Relaxed structures from a DFT study of an ordered monolayer of the amine C10H6F17N (R-NH2 → RNH2*, R = 1H,1H,2H,2H-perfluorodecyl) on bare Ru(0001)

They can include metastable forms, forms that only their symmetry keeps from distorting, and reference structures, such as a clean host or a free molecule. Many lattices were held, and may come from another functional. Learned potentials proposed many of the starting structures, and made any amorphous part.

A slab (20 C, 34 F, 12 H, 2 N and 40 Ru atoms), relaxed in rev-vdW-DF2 with the first 20 atoms held:
108
Lattice="1.3485 11.6784 0 -5.394 0 0 0 0 42" pbc="T T F"
Ru -2.697 1.557 1
Ru 0 1.557 1
Ru -4.045 3.893 1
Ru -1.348 3.893 1
Ru -2.697 6.228 1
Ru 0 6.228 1
Ru -4.045 8.564 1
Ru -1.349 8.564 1
Ru -2.697 10.9 1
Ru 0 10.9 1
Ru -4.045 0.779 3.126
Ru -1.349 0.779 3.126
Ru -2.697 3.114 3.126
Ru 0 3.114 3.126
Ru -4.045 5.45 3.126
Ru -1.349 5.45 3.126
Ru -2.697 7.786 3.126
Ru 0 7.786 3.126
Ru -4.045 10.121 3.126
Ru -1.349 10.121 3.126
Ru 0 1.558 5.248
Ru -2.696 6.228 5.237
Ru -2.695 1.554 5.267
Ru -4.045 3.891 5.268
Ru -1.345 3.888 5.267
Ru 0.003 6.227 5.265
Ru -4.04 8.561 5.262
Ru -1.348 8.564 5.266
Ru -2.693 10.9 5.272
Ru -0.001 10.898 5.254
Ru -4.058 0.764 7.333
Ru -1.332 0.757 7.333
Ru 0.001 3.117 7.32
Ru -4.036 5.459 7.321
Ru -1.349 5.457 7.317
Ru -2.699 7.774 7.319
Ru -4.03 10.142 7.327
Ru -1.362 10.144 7.331
Ru -2.701 3.112 7.397
Ru 0.004 7.793 7.394
N -2.598 3.168 9.615
N -0.112 7.77 9.615
H -1.813 2.544 9.845
H -2.293 4.134 9.791
H -1.13 7.798 9.756
H -4.236 9.466 9.792
H 0.191 6.82 9.861
H -4.656 3.342 9.965
H -3.97 1.745 10.297
C -3.79 2.825 10.418
C 0.587 8.783 10.452
H -1.096 10.151 10.622
H -4.085 8.266 11.101
C -0.418 9.581 11.286
F 0.779 11.646 11.491
F -3.051 5.474 11.575
F 0.185 4.979 11.775
C -3.664 3.167 11.908
H -1.025 8.9 11.907
C -3.944 4.623 12.22
C 0.286 10.563 12.204
H -2.663 2.914 12.291
H -4.391 2.572 12.485
F -3.041 0.086 12.737
F -4.021 9.96 12.811
C -0.641 11.112 13.337
F 0.468 7.062 13.459
F -1.023 1.58 13.668
C -3.87 4.925 13.745
F -2.762 7.026 13.941
F -1.134 10.032 14.018
F -2.678 4.43 14.21
C -3.963 6.423 14.192
F -4.896 4.236 14.339
C -1.331 0.431 14.358
F 1.171 11.569 14.837
F -3.319 1.504 15.125
F -4.175 8.937 15.492
C -2.228 0.82 15.591
C -4.326 6.571 15.72
F -0.285 6.447 15.847
F -0.972 2.799 16.031
F -1.295 11.358 16.208
F -3.718 5.568 16.416
C -3.874 7.925 16.355
F -2.523 7.876 16.52
C -1.503 1.714 16.663
F -0.494 0.99 17.232
F -3.337 3.106 17.292
F -0.328 8.888 17.509
C 0.843 8.235 17.746
C -2.439 2.223 17.817
F -3.149 10.154 17.958
F -3.122 1.166 18.343
F 0.573 7.064 18.395
F -0.724 3.78 18.48
C -3.676 9.124 18.687
C -1.667 2.931 18.988
F -2.664 8.367 19.199
F -3.031 4.885 19.327
F 0.052 10.672 19.481
F -1.046 1.979 19.739
C -2.583 3.768 19.942
C 0.947 9.75 19.895
F -3.643 3.034 20.35
F 0.298 8.791 20.592
F -3.553 10.354 20.708
F -1.862 4.135 21.023

A slab (20 C, 34 F, 12 H, 2 N and 40 Ru atoms), relaxed in rev-vdW-DF2 with the first 20 atoms held:
108
Lattice="-8.091 -4.6713 0 1.3485 -7.007 0 0 0 42" pbc="T T F"
Ru -6.742 -10.121 1
Ru -5.394 -7.786 1
Ru -2.697 -7.786 1
Ru -6.743 -5.45 1
Ru -4.045 -5.45 1
Ru -1.348 -5.45 1
Ru -5.394 -3.114 1
Ru -2.697 -3.114 1
Ru 0 -3.114 1
Ru -1.349 -0.779 1
Ru -6.743 -8.564 3.126
Ru -4.046 -8.564 3.126
Ru -5.394 -6.228 3.126
Ru -2.697 -6.228 3.126
Ru 0 -6.228 3.126
Ru -6.743 -3.893 3.126
Ru -4.046 -3.893 3.126
Ru -1.349 -3.893 3.126
Ru -2.697 -1.557 3.126
Ru 0 -1.557 3.126
Ru -6.748 -10.127 5.268
Ru -5.391 -7.788 5.253
Ru -2.696 -7.79 5.274
Ru -0.004 -7.783 5.251
Ru -6.737 -5.455 5.268
Ru -4.049 -5.453 5.267
Ru -1.349 -5.458 5.276
Ru -5.392 -3.12 5.277
Ru -2.702 -3.121 5.261
Ru 0.001 -3.122 5.274
Ru -6.746 -8.554 7.333
Ru -4.057 -8.566 7.324
Ru -5.392 -6.251 7.325
Ru -0.003 -6.225 7.324
Ru -4.031 -3.882 7.331
Ru -1.343 -3.88 7.335
Ru -2.682 -1.581 7.336
Ru -0.021 -1.582 7.321
Ru -2.699 -6.239 7.426
Ru -6.745 -3.895 7.402
N -6.796 -3.95 9.624
N -2.579 -6.218 9.679
H -0.079 -0.844 9.692
H -6.468 -6.006 9.782
H -6.104 -10.216 9.904
H -1.597 -5.964 9.854
H -5.858 -3.676 9.941
H -2.296 -8.26 9.989
H -3.981 -7.716 10.034
H -3.159 -5.419 9.967
C -7.193 -5.263 10.156
C -2.958 -7.464 10.369
F -7.4 -7.728 11.33
F -1.223 -1.97 11.635
C -7.309 -5.361 11.678
C -2.894 -7.414 11.908
F -4.217 -2.796 11.898
C 0.109 -2.008 12.019
H -6.576 -11.556 12.101
F -4.824 -8.781 12.126
H -6.32 -5.319 12.162
H -1.854 -7.315 12.262
H -3.477 -6.569 12.315
C -3.484 -8.696 12.47
F 0.36 -4.711 13.42
F -1.683 -3.858 13.492
C 0.165 -2.339 13.534
F -6.61 -6.959 13.92
C -3.381 -8.84 14.025
C -0.412 -3.727 13.976
F -4.559 -4.21 14.101
F -5.24 -10.321 14.218
F -0.514 -1.342 14.181
F -2.06 -8.726 14.37
F -4.06 -7.789 14.58
C -5.289 -3.176 14.623
F -0.194 -6.292 15.468
C -0.441 -3.923 15.535
F -2.253 -5.473 15.553
F -7.259 -8.435 16.004
C -0.975 -5.318 16.014
F -1.236 -2.957 16.072
F -5.022 -5.662 16.232
C -5.262 -3.287 16.194
F -7.081 -4.832 16.31
F -3.975 -3.123 16.618
F -4.681 -9.293 16.706
C -5.797 -4.664 16.745
F -0.844 -7.886 17.495
C -0.977 -5.5 17.576
F -2.859 -6.974 17.68
F 0.31 -5.399 18.022
C -1.553 -6.871 18.066
F -1.717 -4.5 18.137
F -5.69 -7.2 18.261
C -5.796 -4.799 18.311
F -7.688 -6.257 18.47
C -6.374 -6.165 18.83
F -4.513 -4.677 18.761
F -6.547 -3.792 18.843
C -1.51 -7.09 19.615
F -2.078 -8.29 19.881
F -0.24 -7.102 20.071
F -2.2 -6.128 20.262
C -6.299 -6.371 20.379
F -6.924 -7.534 20.675
F -5.016 -6.454 20.791
F -6.911 -5.366 21.039

A slab (20 C, 34 F, 12 H, 2 N and 40 Ru atoms), relaxed in rev-vdW-DF2 with the first 20 atoms held:
108
Lattice="1.3485 11.6784 0 -5.394 0 0 0 0 42" pbc="T T F"
Ru -2.697 1.557 1
Ru 0 1.557 1
Ru -4.045 3.893 1
Ru -1.348 3.893 1
Ru -2.697 6.228 1
Ru 0 6.228 1
Ru -4.045 8.564 1
Ru -1.349 8.564 1
Ru -2.697 10.9 1
Ru 0 10.9 1
Ru -4.045 0.779 3.126
Ru -1.349 0.779 3.126
Ru -2.697 3.114 3.126
Ru 0 3.114 3.126
Ru -4.045 5.45 3.126
Ru -1.349 5.45 3.126
Ru -2.697 7.786 3.126
Ru 0 7.786 3.126
Ru -4.045 10.121 3.126
Ru -1.349 10.121 3.126
Ru -2.697 1.559 5.246
Ru 0.002 6.227 5.239
Ru 0.001 1.553 5.264
Ru -4.042 3.89 5.268
Ru -1.348 3.892 5.268
Ru -2.695 6.226 5.267
Ru -4.044 8.562 5.268
Ru -1.342 8.559 5.263
Ru -2.699 10.898 5.252
Ru 0.004 10.9 5.271
Ru -4.031 0.755 7.328
Ru -1.363 0.766 7.331
Ru -2.699 3.117 7.318
Ru -4.048 5.458 7.321
Ru -1.34 5.461 7.324
Ru -0.001 7.774 7.323
Ru -4.064 10.146 7.326
Ru -1.332 10.144 7.322
Ru -0.003 3.11 7.392
Ru -2.688 7.788 7.399
N 0.11 3.111 9.609
N -2.816 7.862 9.624
H -3.826 8.026 9.736
H -2.001 9.793 9.743
H -4.633 2.345 9.828
H -4.8 3.999 9.797
H -1.853 3.725 9.983
H -2.619 6.912 9.962
H -1.556 1.993 10.192
C -1.135 2.993 10.392
H -0.994 8.503 10.436
C -2.028 8.873 10.358
H -3.664 9.557 11.615
F -1.784 11.427 11.612
F -1.524 5.493 11.721
C -2.626 9.199 11.732
C -0.97 3.177 11.904
F -4.764 4.977 11.932
H -0.191 2.51 12.313
C -0.651 4.599 12.322
H -1.918 2.901 12.394
H -2.64 8.316 12.39
C -1.838 10.299 12.415
F -0.527 9.902 12.628
F -3.636 11.346 13.524
F -0.683 7.183 13.631
C -2.441 10.726 13.788
F -2.474 1.033 13.873
C -0.751 4.793 13.862
F -2.065 4.603 14.208
F 0.002 3.811 14.449
C -0.269 6.164 14.446
F -4.301 6.168 14.471
F -2.687 9.59 14.513
C -2.923 0.01 14.669
F -0.501 10.999 15.148
F -4.644 1.485 15.425
F -2.095 6.905 15.756
C -3.688 0.629 15.892
C -0.827 6.428 15.893
F 0.397 8.477 15.929
F -1.997 2.293 16.165
F -0.865 5.247 16.577
F -2.947 11.293 16.571
C 0.004 7.451 16.741
C -2.769 1.427 16.886
F -4.287 6.813 17.221
F -4.131 3.334 17.333
F -1.954 0.546 17.536
F -1.742 8.907 17.46
C -3.568 2.256 17.955
C -0.805 8.042 17.95
F 0.79 9.767 18.346
F -4.56 1.472 18.471
F -1.544 3.333 18.639
F -1.44 7.013 18.588
C 0.064 8.812 18.999
C -2.685 2.775 19.142
F -3.562 5.006 19.371
F -4.475 7.943 19.61
F -1.608 10.438 19.639
F -2.353 1.724 19.942
C -3.372 3.852 20.045
C -0.751 9.519 20.134
F -4.564 3.402 20.496
F -1.45 8.61 20.849
F 0.123 10.143 20.954
F -2.568 4.1 21.102

A slab (10 C, 17 F, 6 H, 1 N and 24 Ru atoms), relaxed in rev-vdW-DF2 with the first 12 atoms held:
58
Lattice="-1.3485 7.007 0 -5.394 0 0 0 0 42" pbc="T T F"
Ru -5.394 1.557 1
Ru -2.697 1.557 1
Ru -4.045 3.893 1
Ru -1.349 3.893 1
Ru -5.394 6.228 1
Ru -2.697 6.228 1
Ru -4.045 0.779 3.126
Ru -1.349 0.779 3.126
Ru -5.394 3.114 3.126
Ru -2.697 3.114 3.126
Ru -4.045 5.45 3.126
Ru -1.349 5.45 3.126
Ru -5.395 6.231 5.249
Ru -5.39 1.55 5.263
Ru -2.695 1.55 5.264
Ru -4.045 3.889 5.266
Ru -1.346 3.888 5.251
Ru -2.694 6.227 5.266
Ru -4.047 0.772 7.32
Ru -5.378 3.127 7.326
Ru -2.712 3.134 7.322
Ru -4.067 5.433 7.325
Ru -1.33 5.429 7.332
Ru -1.345 0.78 7.409
N -1.354 0.637 9.63
H -3.126 6.716 9.759
H -0.37 0.539 9.912
H -2.909 2.032 9.901
H -0.701 3.276 10.041
C -2.063 1.626 10.487
C -1.128 2.754 10.922
F -2.797 4.461 10.965
H -2.469 1.118 11.376
H -5.692 2.357 11.53
F -5.745 5.565 11.51
C -1.891 3.767 11.751
C -0.979 4.811 12.473
F -2.634 3.127 12.729
F -2.694 6.446 12.785
F -4.426 0.715 13.141
F -5.42 4.12 13.17
C -1.709 5.778 13.472
C -6.18 6.869 14.136
F -2.289 5.034 14.45
F -1.15 1.423 14.682
F -5.081 6.271 14.678
F -3.805 2.376 15.089
C -5.53 0.713 15.262
C -4.566 1.711 16.004
F -5.926 3.668 16.043
F -2.008 6.884 16.202
F -3.742 0.983 16.816
C -5.31 2.781 16.874
F -3.374 4.179 17.13
F -0.862 2.167 17.645
C -4.386 3.611 17.825
F -5.127 4.592 18.389
F -3.871 2.84 18.805

A slab (10 C, 17 F, 6 H, 1 N and 24 Ru atoms), relaxed in rev-vdW-DF2 with the first 12 atoms held:
58
Lattice="-1.3485 7.007 0 -5.394 0 0 0 0 42" pbc="T T F"
Ru -5.394 1.557 1
Ru -2.697 1.557 1
Ru -4.045 3.893 1
Ru -1.349 3.893 1
Ru -5.394 6.228 1
Ru -2.697 6.228 1
Ru -4.045 0.779 3.126
Ru -1.349 0.779 3.126
Ru -5.394 3.114 3.126
Ru -2.697 3.114 3.126
Ru -4.045 5.45 3.126
Ru -1.349 5.45 3.126
Ru -5.392 1.553 5.25
Ru -4.047 3.894 5.249
Ru -2.694 1.552 5.266
Ru -1.346 3.891 5.265
Ru -5.391 6.22 5.263
Ru -2.694 6.221 5.265
Ru -4.029 0.791 7.323
Ru -1.364 0.795 7.323
Ru -5.377 3.094 7.33
Ru -2.718 3.097 7.324
Ru -4.046 5.444 7.322
Ru -1.347 5.452 7.41
N -1.383 5.3 9.632
H -1.994 4.481 9.752
H -4.298 0.736 9.909
H -5.835 4.991 9.907
H -2.692 6.907 9.987
C -1.863 6.395 10.513
F -0.551 2.457 10.68
C -4.789 0.374 10.837
F -3.214 2.64 11.505
H -2.259 5.97 11.451
H -5.368 6.903 11.466
C -5.336 1.582 11.567
F -4.345 4.768 12.101
C -4.262 2.383 12.345
F -0.901 1.209 12.496
C -4.752 3.762 12.949
F -6.111 3.801 13
F -3.813 1.576 13.355
F -3.451 6.305 14.144
F -2.87 3.759 14.406
C -4.199 4.061 14.384
F -5.616 5.98 14.535
C -4.355 5.552 14.839
F -4.87 3.263 15.267
F -3.235 1.077 16.065
F -1.115 0.484 16.381
C -4.109 5.762 16.378
C -2.405 0.235 16.749
F -3.079 4.962 16.781
F -5.239 5.394 17.048
C -2.538 0.582 18.267
F -2.035 1.821 18.47
F -3.831 0.574 18.653
F -3.192 6.705 19.017

A slab (10 C, 17 F, 6 H, 1 N and 24 Ru atoms), relaxed in rev-vdW-DF2 with the first 12 atoms held:
58
Lattice="-1.3485 7.007 0 -5.394 0 0 0 0 42" pbc="T T F"
Ru -5.394 1.557 1
Ru -2.697 1.557 1
Ru -4.045 3.893 1
Ru -1.349 3.893 1
Ru -5.394 6.228 1
Ru -2.697 6.228 1
Ru -4.045 0.779 3.126
Ru -1.349 0.779 3.126
Ru -5.394 3.114 3.126
Ru -2.697 3.114 3.126
Ru -4.045 5.45 3.126
Ru -1.349 5.45 3.126
Ru -2.699 6.231 5.245
Ru -2.694 1.548 5.261
Ru -5.393 1.55 5.267
Ru -4.046 3.889 5.251
Ru -1.344 3.887 5.268
Ru -5.391 6.227 5.267
Ru -1.352 0.775 7.322
Ru -5.406 3.132 7.328
Ru -2.683 3.128 7.32
Ru -4.028 5.425 7.328
Ru -1.368 5.432 7.323
Ru -4.042 0.775 7.411
N -4.081 0.565 9.631
H -5.348 6.549 9.717
H -5.04 0.798 9.924
H -3.733 3.211 9.932
H -2.117 1.21 9.991
C -3.087 1.213 10.524
F -1.511 3.954 10.779
C -3.517 2.637 10.857
H -2.981 0.629 11.45
H -4.443 2.618 11.459
C -2.446 3.387 11.626
F -3.937 5.23 11.761
F -1.632 6.379 12.137
F -1.735 2.535 12.459
C -3.046 4.51 12.523
C -2.018 5.525 13.14
F -3.743 3.892 13.524
F -6.316 4.846 13.582
F -2.339 0.033 13.909
F -5.063 1.154 13.943
C -2.574 6.368 14.34
C -0.219 0.407 14.945
F -1.543 2.364 15.284
F -2.922 5.51 15.34
F -5.965 6.727 15.575
C -0.884 1.392 15.979
F -4.188 2.527 16.2
F -1.786 0.709 16.744
C -5.247 2.077 16.937
F -6.036 4.347 16.915
C -5.812 3.298 17.734
F -4.806 1.162 17.845
F -1.574 2.971 18.356
F -4.902 3.665 18.662

A slab (10 C, 17 F, 6 H, 1 N and 28 Ru atoms), relaxed in rev-vdW-DF2 with the first 14 atoms held:
62
Lattice="-5.394 -4.6713 0 1.3485 -7.007 0 0 0 42" pbc="T T F"
Ru -4.045 -10.121 1
Ru -2.697 -7.786 1
Ru 0 -7.786 1
Ru -4.045 -5.45 1
Ru -1.348 -5.45 1
Ru -2.697 -3.114 1
Ru 0 -3.114 1
Ru -4.045 -8.564 3.126
Ru -1.348 -8.564 3.126
Ru -2.697 -6.228 3.126
Ru 0 -6.228 3.126
Ru -4.045 -3.893 3.126
Ru -1.348 -3.893 3.126
Ru 0 -1.557 3.126
Ru -4.041 -10.118 5.268
Ru -2.699 -7.789 5.274
Ru 0.001 -7.787 5.28
Ru -4.042 -5.452 5.26
Ru -1.346 -5.448 5.261
Ru -2.695 -3.114 5.263
Ru 0.006 -3.117 5.272
Ru -1.323 -8.563 7.335
Ru -2.672 -6.201 7.332
Ru -0.013 -6.244 7.329
Ru -4.032 -3.923 7.334
Ru -1.379 -3.883 7.337
Ru -0.008 -1.535 7.329
Ru -4.043 -8.567 7.414
N -4.037 -8.391 9.63
H -3.456 -7.55 9.751
H 0.508 -6.338 9.807
H 0.404 -3.443 9.903
H -2.636 -9.905 10.052
C -3.529 -9.462 10.529
C 0.797 -5.855 10.764
F -1.449 -1.67 10.915
F -4.349 -5.25 11.136
H -0.111 -5.41 11.207
H -3.225 -9.019 11.493
C 1.311 -6.928 11.696
C -1.106 -0.999 12.065
F -2.016 -3.865 12.387
F -0.87 -7.35 12.524
F 0.425 -2.727 12.642
F -3.64 -11.034 12.88
C -0.666 -2.056 13.139
C -1.757 -3.125 13.51
F -1.544 -9.483 13.893
F -2.764 -5.875 13.948
F -0.201 -4.755 14.279
F -0.305 -1.404 14.276
C -1.334 -4.099 14.671
C -2.417 -5.167 15.063
F -3.425 -7.976 15.526
F -3.516 -4.512 15.538
F -0.874 -6.889 15.684
F -1.065 -3.36 15.785
C -1.945 -6.188 16.157
C -3.023 -7.238 16.586
F -4.096 -6.639 17.141
F -1.572 -5.509 17.279
F -2.467 -8.067 17.498

A slab (10 C, 17 F, 6 H, 1 N and 28 Ru atoms), relaxed in rev-vdW-DF2 with the first 14 atoms held:
62
Lattice="-5.394 -4.6713 0 1.3485 -7.007 0 0 0 42" pbc="T T F"
Ru -4.045 -10.121 1
Ru -2.697 -7.786 1
Ru 0 -7.786 1
Ru -4.045 -5.45 1
Ru -1.348 -5.45 1
Ru -2.697 -3.114 1
Ru 0 -3.114 1
Ru -4.045 -8.564 3.126
Ru -1.348 -8.564 3.126
Ru -2.697 -6.228 3.126
Ru 0 -6.228 3.126
Ru -4.045 -3.893 3.126
Ru -1.348 -3.893 3.126
Ru 0 -1.557 3.126
Ru -4.042 -10.126 5.261
Ru -2.698 -7.787 5.261
Ru 0.007 -7.789 5.273
Ru -4.047 -5.453 5.272
Ru -1.345 -5.452 5.278
Ru -2.695 -3.115 5.263
Ru 0.004 -3.111 5.271
Ru -4.031 -8.603 7.334
Ru -1.381 -8.56 7.33
Ru -2.669 -6.229 7.328
Ru 0 -6.206 7.334
Ru -4.021 -3.878 7.337
Ru -1.356 -3.92 7.333
Ru 0 -1.566 7.415
N 0.144 -1.647 9.632
H -1.027 -7.996 9.706
H -4.335 -6.772 9.747
H -1.102 -3.314 9.923
H -5.139 -5.353 9.966
C -0.865 -2.373 10.452
C -0.8 -8.573 10.63
H -1.651 -9.248 10.804
F -2.11 -5.907 10.883
H -0.435 -2.642 11.433
F 0.355 -6.736 11.63
C -0.717 -7.61 11.79
F -3.083 -7.582 11.967
C -2 -6.736 11.974
F -3.409 -4.1 12.413
F -0.497 -8.299 12.966
F -0.975 -5.004 13.233
C -2.047 -5.857 13.271
F -4.431 -5.822 13.376
C -3.348 -4.996 13.448
F -3.476 -9.49 13.943
F -1.935 -6.673 14.355
C -3.414 -4.208 14.811
F -2.327 -3.388 14.879
C -3.36 -10.348 15
F 0.956 -6.513 15.016
F 0.506 -3.129 15.501
F -3.366 -5.106 15.837
C -3.384 -9.497 16.317
F -2.339 -8.62 16.308
C 0.705 -3.986 16.527
F -0.373 -4.792 16.645
F -3.261 -10.326 17.393
F -4.556 -7.942 17.666

A slab (10 C, 17 F, 6 H, 1 N and 28 Ru atoms), relaxed in rev-vdW-DF2 with the first 14 atoms held:
62
Lattice="-5.394 -4.6713 0 1.3485 -7.007 0 0 0 42" pbc="T T F"
Ru -4.045 -10.121 1
Ru -2.697 -7.786 1
Ru 0 -7.786 1
Ru -4.045 -5.45 1
Ru -1.348 -5.45 1
Ru -2.697 -3.114 1
Ru 0 -3.114 1
Ru -4.045 -8.564 3.126
Ru -1.348 -8.564 3.126
Ru -2.697 -6.228 3.126
Ru 0 -6.228 3.126
Ru -4.045 -3.893 3.126
Ru -1.348 -3.893 3.126
Ru 0 -1.557 3.126
Ru -4.046 -10.123 5.262
Ru -2.695 -7.787 5.276
Ru 0.002 -7.787 5.263
Ru -4.042 -5.447 5.263
Ru -1.344 -5.445 5.271
Ru -2.692 -3.119 5.271
Ru -0.001 -3.117 5.271
Ru -4.019 -8.568 7.333
Ru -1.364 -8.543 7.329
Ru -2.711 -6.254 7.329
Ru 0.012 -6.258 7.335
Ru -4.077 -3.888 7.337
Ru 0.027 -1.537 7.333
Ru -1.344 -3.885 7.41
N -1.37 -4.05 9.621
H -2.012 -4.847 9.736
H -0.34 -1.517 9.788
H -0.442 -4.399 9.893
H -2.693 -2.48 10.08
C -1.805 -2.959 10.531
C -0.695 -1.939 10.753
F -0.618 -6.92 10.855
F -4.476 -4.383 11.312
H 0.172 -2.403 11.252
H -2.103 -3.392 11.5
C 0.162 -7.794 11.601
F -4.496 -9.322 11.915
C 1.306 -6.975 12.256
F -0.63 -8.246 12.639
C 0.873 -5.608 12.9
F -4.878 -5.428 13.225
F -3.188 -7.596 13.426
F -0.403 -5.697 13.37
F -2.294 -10.086 13.736
C -3.591 -9.836 14.087
C -3.721 -8.316 14.454
F 0.342 -3.346 14.568
F -2.671 -5.63 15.05
F -3.913 -10.593 15.172
F -1.681 -8.254 15.683
C -2.998 -7.9 15.785
C -3.086 -6.37 16.118
F -4.388 -6.069 16.391
F -3.56 -8.579 16.826
F -0.905 -6.033 17.07
C -2.223 -5.905 17.337
F -2.491 -4.598 17.564
F -2.519 -6.612 18.447
